Computed values

formula	symmetry	system	method	remark	result
Al3As2CuSe2	No. 115	As monovacancy (VAs)	r²SCAN with HSE06 band edges	further charges may be stable	free-to-bound emission linewidth at 300 K (hole capture in charge state 0) 0.34 eV
SrMg3TiN4	I41/a	O on N's site, site 16f at 0.08 0.08 0.94	r²SCAN with HSE06 band edges	further charges may be stable	free-to-bound emission linewidth at 300 K (hole capture in charge state 0) 0.59 eV
Cu2Al2TeSe3	C2	Se vacancy, site 4c at 0.25 0.26 0.75	r²SCAN with HSE06 band edges	further charges may be stable	free-to-bound emission linewidth at 300 K (hole capture in charge state -1) 0.24 eV
Ga7AlAs8	F-43m	As on Ga's site, site 4a at 0 0 0	r²SCAN with HSE06 band edges	further charges may be stable	free-to-bound emission linewidth at 300 K (hole capture in charge state 0) 0.21 eV